Calculations on SrTiO3 (space group R3m) with LDA (remark: doubtful) yield a ΔE (vs. P4mm phase) of -0.110 meV/atom.